First-principles data

When the reaction RuO4 → RuO3* + O* at a full inhibitor layer of isopropanol (bound by iPrOH → C3H7O* + ½ H2; 3.4 per nm²) on bare Cu(111) (1.48 nm² cell, gas at 10 Pa) is calculated with transition-state theory on optB88-vdW//r2SCAN+rVV10 (remark: not checked against measurements; the inhibitors move aside, over an unknown barrier; with estimated vibrations), the Arrhenius activation energy of the reaction from the adsorbed state at 250 °C is 0.92 eV, the log10 of the rate constant from the adsorbed state in s⁻¹ at 250 °C is 4.3, the lg(k_rev/s⁻¹), T = 250 °C is 6.4 and the log10 of forward reaction events per site per second at 250 °C, disregarding the reverse reaction is 4.0.